First-principles data

Calculations on the elementary step CH3C(CH2)OH* + * → CH3C(CH)OH* + H* on Ru(10-11) with rev-vdW-DF2 (remark: this method missed its lab check) yield an activation barrier from the adsorbed reactant of 0.33 eV and an energy of the transition state relative to the gas-phase reactant of -1.42 eV.